Calculated properties

(Be, Sb) co-doped TiO2 in the α-PbO2 structure (1 Be and 2 Sb on Ti sites per 8 f.u.), lowest-energy config. found, stress σ = 0 by LDA (remark: the same calculation in r2SCAN+rVV10 missed its lab check; the rutile cell is partly reconstructed; the α-PbO2-type cell is partly reconstructed; these methods wrongly put other TiO2 phases below rutile; the α-PbO2-type cell's phonons weren't tested) → relative energy (rutile = 0) -5.3 meV per formula unit
Ge at the Σ9 symmetric tilt boundary with GB plane (114) and tilt axis [1-10] in bcc Mo, areal solute density 1/0.84 nm⁻² by RPBE (remark: the same calculation in r2SCAN missed its lab check) → E_seg at the most favorable segregation site, relative to a substitutional site in bulk Mo (negative if bound) -1.02 eV
interstitial C at the metastable form of the Σ5 (310)[001] symmetric tilt grain boundary in θ-CuAl2, solute in its most stable interstitial site, area per solute 0.91 nm² by r²SCAN (remark: not checked against measurements; a lower structure may exist) → ΔE for moving the solute from an interstitial site in bulk CuAl2 to the segregation site (negative = downhill) -0.68 eV
H⁻ formation from gas-phase InH3(AsH3)⁻ by neutral loss of InH2(AsH3) by ωB97M-V//ωB97X-D3(BJ) (remark: not checked against measurements) → ΔE_diss(0 K) 2.63 eV
ZrBr3 (No. 193) by rev-vdW-DF2 (remark: not checked against measurements; has imaginary modes; open d shells are described poorly without a U) → heat of formation at 298 K from solid zirconium and Br2 gas at 1 bar, with harmonic phonons -1.624 eV per atom
YAG (Y3Al5O12) (No. 230), interstitial carbon (C_i) by DD-RSH-CAM (remark: a lower state may be missing; the host's gap may be too wide; this method missed its lab check) → (+4/+2) thermodynamic transition level above the valence band edge 4.16 eV, (+4/+2) thermodynamic transition level below the conduction band edge 3.93 eV, (+2/+1) thermodynamic transition level above the valence band edge 4.74 eV, (+2/+1) thermodynamic transition level below the conduction band edge 3.35 eV, (+1/0) thermodynamic transition level above the valence band edge 5.32 eV, (+1/0) thermodynamic transition level below the conduction band edge 2.77 eV
reaction SiCl* → Cl* + Si* on Si-terminated C49-TiSi2(021) (axes a < c < b) by harmonic transition-state theory on rev-vdW-DF2 (remark: this method missed its lab check on barriers) → log₁₀ of the forward rate constant k_f (s⁻¹) at 200 °C 5.0, log₁₀ of the forward rate constant k_f (s⁻¹) at 300 °C 6.3, log₁₀ of the forward rate constant k_f (s⁻¹) at 400 °C 7.2, log10 of the reverse rate constant in s⁻¹ at 300 °C, per site at unit coverages 4.8
a free-standing (100) film of 6 cation layers cut from antipolar orthorhombic (Pbca) HfO2, indexed on a 10.0 × 5.2 × 5.0 Å cell, with 2 HCl taken up on each face per 26 Å² cell by LDA on r2SCAN+rVV10 geometries (remark: not checked against measurements; sensitive to the arrangement of H) → absolute vacuum-level difference between the two surfaces 0.00 eV